Calculated properties

Crystal, Symmetry, Case, Method, Result
MgCdSe2(1 1 0), I-42d, 4.2 Å thick, DFT (PBEsol), surface energy per unit area 0.4 J/m^2
VWCN, R3m, "oxygen-on-nitrogen substitution, x_O = 14.3%", DFT (PBEsol), density of states within about 0.4 eV of the Fermi energy 0.516 states/eV per atom
MgTi2O4, Cmcm, -, TPSS, calculated bandgap energy 0.0 eV
Ac, -, "(110) film, about 10 Å thick, with Pb for the outermost Ac", r2SCAN meta-GGA, work function Φ 4.3 eV
In2GaAlO6, Cm, "Sn substituting for In (4-fold site), 1 in 6", DFT (PBE), calculated maximum gap around the Fermi energy 1.133 eV; calculated HOMO-LUMO energy gap ΔEHL 0.000 eV
Ti2SiGe, C2/m, -, PET-OMat-S (machine-learned potential), modulus of rigidity (Hill average) 43.73 GPa; Hill Young's modulus EH 117.1 GPa
CoNiSi2(0 1 0), Pmn21, 10.3 Å thick, r2SCAN meta-GGA, density of states within about 0.2 eV of the Fermi energy 0.640 states/eV per atom
Si2CGe(11-20), P3m1, 5.2 Å thick, DFT (PBE), work function Φ 4.7 eV
WMo4C5, Amm2, -, MACE-MPA-0 (machine-learned potential), mean atomic volume 10 Å³ per atom
Nb2SnS, Imm2, "(010) surface, 3.5 Å film", DFT (PBEsol), surface energy per unit area 1.6 J/m^2
pseudobrookite magnesium dititanate(0 0 1), -, 5.1 Å thick, DFT (PBE), mean nearest-neighbour distance 1.825 angstrom; film thickness t from the outermost nuclear positions 4.139 angstrom; shortest nearest-neighbor distance 1.689 angstrom
fluorite-type cobalt disilicide(1 1 1), -, 6.2 Å thick, DFT-LDA, density of states within about 0.2 eV of the Fermi energy 0.580 states/eV per atom